hybrid DFT (HSE06) run on K2PdS2 (Immm, no. 71) finished: magnetization M = 0.00 μB per atom
DFT (r2SCAN) run on Na5Ca2 (R-3m, no. 166) (remark: the magnetic order is undecided) finished: magnetization M = 0.03 μB per atom
DFT (r2SCAN) run on BaLaCu10 (Pmmm, no. 47) finished: magnetization M = 0.00 μB per atom
DFT (r2SCAN) run on Ag2CdZn3Ga2S8 (P1) finished: magnetization M = 0.00 μB per atom
DFT (r2SCAN) run on CdZn4Te5 (P3m1) finished: magnetization M = 0.00 μB per atom
DFT (r2SCAN) run on Li2ZnGeSe4 (I-4, no. 82) finished: magnetization M = 0.00 μB per atom
hybrid DFT (HSE06) run on Ga2Si2O7 (P21/c) finished: magnetization M = 0.00 μB per atom
DFT (r2SCAN) run on Ta3Al2N (P4132) finished: magnetization M = 0.00 μB per atom
hybrid DFT (HSE06) run on In4Se3 (Pnnm, no. 58) finished: magnetization M = 0.00 μB per atom
r2SCAN+rVV10 run on Na5InS4 (P2_1/m, no. 11) finished: magnetization M = 0.00 μB per atom
r2SCAN+rVV10 run on PtTe5 (P2/m) finished: magnetization M = 0.00 μB per atom
DFT (r2SCAN) run on L11 AgSbTe2 finished: magnetization M = 0.00 μB per atom